{"formula": "ordered Ge0.25Si0.75C", "sg": "Pmm2", "xc": "r2SCAN+rVV10", "density of states within about 0.2 eV of the Fermi level [states/eV per atom]": 0.161}
{"formula": "ZrCu2Al", "sg": "Fm-3m", "case": "on the lattice of ZrCu2Cd", "xc": "GGA-PBEsol", "density of states within about 0.2 eV of the Fermi level [states/eV per atom]": 0.349, "mean Fermi velocity [10⁵ m/s]": 6.707}